AlN(0001), with NH2 on three in four of the top Al atoms and NH3 on the rest, surface Al atom (bonded to 3 N, and to F of the adsorbate; 2.0 Å below the adsorbate-free surface's top heavy atom) beside reacted F2 (split into HF (with H from the slab, with no bond to the surface) and F (on Al)), coverage 1.00 per nm²
functional: PBEsol ΔSCF on r2SCAN+rVV10 geometries
remark: its lab check passed, but had no case like this; the slab has an unscreened polarization field; the slab's own field lowers the top's lines by roughly 0.55 eV against the substrate's; other products may be lower
EB(Al 2p3/2) − EB(substrate Al 2p3/2): 0.13 eV

non-crystalline SiO₂ with 4.1 surface OH groups per square nanometer, Mo(CO)6 adsorbed on a full inhibitor layer of 2,2,6,6-tetramethyl-3,5-heptanedione (enol) (bound by Hthd + OH* → C11H19O2* + H2O; 1.4 per nm²), 1.45 nm² supercell, gas pressure 10 Pa
functional: transition-state theory on r2SCAN+rVV10
remark: not checked against measurements; one patch of a glass that a learned potential made; the reference layer relaxed to a lower form; the slab has a lower form; with estimated vibrations
log10 θeq of the intact molecule at 250 °C, neglecting reactions: -8.1

surface reaction Al(CH₃)₂(ads) + TaCl₅(ads) → Al(CH₃)₂Cl(ads) + TaCl₄(ads) on Al-terminated Al₃Ta(110)
functional: harmonic transition-state theory on r2SCAN+rVV10//rev-vdW-DF2
remark: the same calculation in rev-vdW-DF2 missed its lab check on barriers
log10 k_fwd (s⁻¹ per site, unit coverages) at 200 °C: 10.2
log10 k_fwd (s⁻¹ per site, unit coverages) at 300 °C: 10.6
log10 k_fwd (s⁻¹ per site, unit coverages) at 400 °C: 10.8

an O vacancy in amorphous In-Ga oxide (In:Ga = 3:1), 180-atom sample no. 4, Fermi level at the conduction band minimum, against ½O2
functional: HISS
remark: a learned potential made the glass; not checked against measurements; the highest saddle's energy is only estimated; corrected for the glass's own relaxation; a lower path may be missing
combined formation (lowest) and long-range migration energy, E_f + Eb, in the +2 charge state: 3.24 eV

the reaction cyclo[C(C(C)(CH3))CHCHC(CH2)CHCH]* + O* → cyclo[C(C(C)(CH3))CHCHC(CH)CHCH]* + OH* on Ru(10-11)
functional: RPBE//rev-vdW-DF2
remark: not checked against measurements
energy of reaction with all species adsorbed separately: 0.61 eV

(Zn, V)-codoped w-AlN with Zn on 8.33% and V on 4.17% of cation sites, fully relaxed, single Al₄₂Zn₄V₂N₄₈ SQS
functional: r2SCAN+rVV10
Al effective coordination number: 4.0
average bond length of Al: 1.888 Å
Zn effective coordination number: 3.9
average bond length of Zn: 2.014 Å
V effective coordination number: 3.9
average bond length of V: 1.817 Å

bcc tungsten (110) junction containing 3.5 boron atoms per square nanometre at the interface, bottom layer named first, in-plane close-packed directions parallel
functional: r²SCAN
remark: an idealized interface
mean Bader net charge q of the B atoms in the interfacial layer: -0.78 e
d_min(B-W): 2.21 Å

Co(CH₂CHCH)(CO)₃ adsorbed on the CO-precovered (3.8 nm⁻²), Co/Si-terminated CoSi(100) surface, slab cell with a surface area of 1.56 nm²
functional: rev-vdW-DF2
shortest Co–Si bond length between adsorbate and surface: 2.23 Å
shortest bond between an Co atom of the adsorbate and an Co atom of the surface: 2.52 Å
shortest C–Co bond length between adsorbate and surface: 1.85 Å
shortest C–Si bond length between adsorbate and surface: 2.22 Å
length of the longest Co-C bond within the adsorbed species: 2.05 Å
longest C-C bond length in the adsorbate: 1.42 Å

dipolar dissociation (DD) channel e⁻ + TiCl₂I → Cl⁻ + [TiClI]⁺ + e⁻ (gas phase)
functional: B2GP-PLYP-D3(BJ)//ωB97X-D3(BJ)
remark: not checked against measurements
thermochemical onset at 0 K: 8.84 eV

the gas-phase dissociative ionization e⁻ + TaCl3(OtBu) → TaCl2(OtBu)⁺ + Cl + 2 e⁻
functional: PBE0-D3(BJ)//ωB97X-D3(BJ)
remark: not checked against measurements
thermochemical onset at 0 K: 10.93 eV

amorphous multicomponent oxide with In, Ga and Zn cations in a mole ratio of 1:1:4, O atom (neighbours Zn at 1.95 Å (which has 4 O), Zn at 1.97 Å (3 O), Zn at 2.00 Å (4 O), In at 2.30 Å (5 O); 1.88 Å from the defect) at an O vacancy (charge +2; the missing O was bonded to 1 In and 3 Zn; nearest metals In at 2.0 Å, Zn at 2.4 Å, Zn at 2.4 Å, Zn at 2.5 Å and Zn at 3.1 Å), spectral broadening 1 eV, measured ZnO peak used as the energy calibration standard
functional: r2SCAN with half a core hole
remark: not checked against measurements; a learned potential made the glass
absolute height of the 1st of 3 peaks in the oxygen K-edge absorption spectrum: 1.25 Mb
O K-edge XANES peak height (absolute cross section, 2nd of 3 peaks): 1.01 Mb
O K-edge NEXAFS cross section at the 3rd of 3 maxima: 0.62 Mb

aqueous conversion of [HfCl4(H2O)2] (octahedral, singlet) to [HfCl4(H2O)3] (pentagonal bipyramidal, singlet), any H2O consumed or released counted as liquid water
functional: ωB97M-V/SMD//B3LYP-D4 with 12 explicit outer waters and a learned potential's vibrations
remark: not checked against measurements; unsure by about 10 kJ/mol
standard Gibbs energy change at 25 °C: 13.0 kJ/mol

amorphous gallium-zinc oxide (1:1 Ga:Zn), O atom (bonded to 2 Ga and 1 Zn at 1.83 to 2.03 Å), pristine, quenched model 2
functional: r2SCAN with semicore states
remark: such values missed their lab check; a learned potential made the glass; the sign means little, as η is near 1
NQCC C_Q for ¹⁷O: 4.71 MHz

OH-terminated monoclinic HfO₂(001) (7.6 bridging OH nm⁻²), band of the O-H stretch of hydrogen-bonded OH bonded to two Hf (the higher in wavenumber of 2 such; one mode per cell) at the reacting site after the step O-H* + HfCl4 → O-HfCl3* + HCl, 1.1 nm² per periodic cell
functional: PBEsol
remark: not checked against measurements; the product may have lower forms; rough, from few k-points
in-plane IR intensity per cell (x + y): 830 km/mol

the 180° domain wall on (100) in polar orthorhombic (Pca21) Hf0.5Zr0.5O2, with the tetragonal pattern kept and the polar layers in register, cations ordered in planes that alternate along c, at -1% biaxial strain across the polar axis
functional: r2SCAN+rVV10
remark: not checked against measurements
calculated band gap (of a single domain, on the supercell's k-mesh): 4.52 eV
calculated band gap (with the walls, on the supercell's k-mesh): 4.20 eV
valence band maximum relative to that of a single domain: 0.18 eV
Ec − Ec(single domain): -0.14 eV

SiCl₄ adsorbed on bare hexagonal La₂O₃(0001), coverage 0.83 per nm², reacted: split into SiCl3 (on La and O) and Cl (on La), 1 Si-Cl bond opened
functional: RPBE-D3//r2SCAN+rVV10
remark: not checked against measurements; other products may be lower
reactive adsorption energy from the gas (negative if exothermic): -2.17 eV

amorphous indium-gallium oxide (1:5 In:Ga), O atom (bonded to 4 Ga; 3.05 Å from the defect) at an O vacancy holding two H (charge +2; as one H on metal and a hydroxyl; the missing O was bonded to 3 Ga; nearest metals Ga at 2.0 Å, Ga at 2.2 Å, Ga at 2.6 Å, Ga at 3.2 Å and Ga at 3.4 Å)
functional: LAK on r2SCAN geometries
remark: such values missed their lab check; a learned potential made the glass
NQCC C_Q for ¹⁷O: -1.79 MHz

the aqueous conversion of [MoO2(C4H3O6)(OH)(H2O)]²⁻ (distorted octahedral, singlet, ligand bound by 1 alcohol O and 1 carboxyl O, protonated at alcohol O) to [MoO2(C4H3O6)(OH)]²⁻ (octahedral, singlet, ligand bound by 1 alcohol O and 2 carboxyl O, protonated at alcohol O), balanced by liquid water; ligand, in any protonation state: L-tartrate
functional: LC-ωPBE-D3(BJ)/SMD//B3LYP-D4 with no outer waters
remark: not checked against measurements
standard Gibbs energy change at 25 °C: -12.8 kJ/mol

wurtzite AlN with Gd on 33.3% of the cation sites, (0001) film at +2% biaxial strain, one quasi-random Al32Gd16N48 cell
functional: r2SCAN+rVV10
Al effective coordination number: 3.9
average bond length of Al: 1.938 Å
Gd effective coordination number: 4.1
average bond length of Gd: 2.279 Å
N effective coordination number: 3.3
average bond length of N: 1.983 Å

4H-SiC [P6₃mc], point defect Al_C, 4H polytype, hexagonal carbon site, q = +1, 2 unpaired spins, without phonon-carrier scattering, defect density 1e20 cm⁻³, orientation-averaged
functional: r2SCAN + T-matrix and Boltzmann transport
remark: this method missed its lab check on dopants that give free carriers; the defect's scattering is probably a little low; leaves out scattering by the defect's spin or reorientation
lattice thermal conductivity κL at 300 K including only the force-constant perturbation of the defect: 168 W/m-K

bilayer of WSSe (Se-W-S from the bottom) on MoSSe (Se-Mo-S from the bottom) in AbA BcB stacking, stacking sequence read from the bottom up, capital letters denote anions, lattice-matched by strain
functional: rev-vdW-DF2 with spin-orbit coupling
remark: not checked against measurements
Ev(K) vs. top-surface vacuum level: -5.788 eV
layer-resolved VBM weight (layer 1, numbered bottom to top): 1 %
layer-resolved VBM weight (layer 2, numbered bottom to top): 99 %
conduction band minimum at K relative to the top vacuum level: -5.259 eV
projected weight of the lowest-energy conduction band state on layer 1 from the bottom: 100 %
projected weight of the lowest-energy conduction band state on layer 2 from the bottom: 0.00 %

monoclinic HfO₂(001) sandwiched between Ti₃AlC(001) electrodes, C atom (bonded to 6 Ti at 2.02 to 2.21 Å; 3.0 Å from the defect's centre; 1.9 Å into the electrode from the electrode's outer plane) at interstitial O (4.1 Å into the electrode from the electrode's outer plane) in a stack
functional: r2SCAN ΔSCF
remark: atoms' shifts narrowly missed their lab check; one small model of the interface; the stack's own moments are left out
C 1s binding energy shift with respect to the same atom without the defect: 0.05 eV

decomposition of chemisorbed or physisorbed Al(CH₂CHCH₂)Cl to surface-bound Al(CH₂CHCH₂) and Cl on Al/Ni-terminated NiAl(110)
functional: rev-vdW-DF2
length of the breaking Al-Cl bond in the transition state: 4.06 Å
abs(ν_imag) at the TS, rigid slab: 87 cm^-1
q_Bader(ads) at the TS: 0.19 e
zero-point energy contribution to the forward activation barrier: -0.02 eV

gas-phase reaction SnCl2(NMe2)2 → SnCl(NMe2)2 + Cl
functional: a collision-limit estimate on ωB97M-V//PBE0-D3(BJ)
remark: not checked against measurements
log10 of an upper bound on the high-pressure rate constant in s⁻¹ at 200 °C: -22.5
log10 of an upper bound on the high-pressure rate constant in s⁻¹ at 300 °C: -15.4
log10 of an upper bound on the high-pressure rate constant in s⁻¹ at 400 °C: -10.5